PBEsol predicts that hexagonal niobium copper boride (NbCuB) (space group P-62m, #189) has a frequency of the lowest Γ-point optical mode (negative values denote imaginary frequencies) of 167.3 cm⁻¹, a phonon resistivity ρph perpendicular to c at T = 300 K of 201.8 uOhm cm, an e-ph resistivity at 300 K (I ∥ c) of 44.23 uOhm cm, a λep of 0.623 and an electron mean free path at 300 K of 2.277 nm.

PET-OMAD-S (machine-learned potential) gives tetragonal La2Zn2PSbO2 (space group P4mm, #99) (uniaxial strain ∥ [100]: -1.5%) a frequency of the lowest Γ-point optical mode (negative values denote imaginary frequencies) of 50.63 cm⁻¹.

PET-MAD-S 1.6 (machine-learned potential) gives cubic barium gallium tantalum oxide (Ba2GaTaO6) (space group Fm-3m, #225) a frequency of the lowest Γ-point optical mode (negative values denote imaginary frequencies) of 136.9 cm⁻¹, an average κL at 300 K of 8.949 W/(m K) and an orientation-averaged phonon thermal conductivity at 300 K for isotopically pure material of 9.000 W/(m K).

PBEsol gives rhombohedral In4GaAs4Sb (space group R3m, #160) a frequency of the lowest Γ-point optical mode (negative values denote imaginary frequencies) of 27.06 cm⁻¹.

PBEsol gives rhombohedral Al7PAs6 (space group R3m, #160) a frequency of the lowest Γ-point optical mode (negative values denote imaginary frequencies) of 40.57 cm⁻¹, a mean high-frequency relative permittivity of 9.323, an average κL at 300 K of 46.51 W/(m K), a κL perpendicular to c at 300 K of 51.02 W/(m K), a lattice thermal conductivity in the c direction at 300 K of 37.48 W/(m K) and an orientation-averaged phonon thermal conductivity at 300 K for isotopically pure material of 46.51 W/(m K).

r2SCAN+D3(BJ) predicts that 3R-tantalum disulphide (space group R3m, #160) (biaxially strained by +1% in the (0001) plane) has a frequency of the lowest Γ-point optical mode (negative values denote imaginary frequencies) of 227.3 cm⁻¹.

SevenNet-0 (machine-learned potential) predicts that AgCuF6 (space group R-3) has a frequency of the lowest Γ-point optical mode (negative values denote imaginary frequencies) of 51.32 cm⁻¹.

r2SCAN predicts that monoclinic CaSbN (space group P21/m, #11) has a frequency of the lowest Γ-point optical mode (negative values denote imaginary frequencies) of 81.58 cm⁻¹.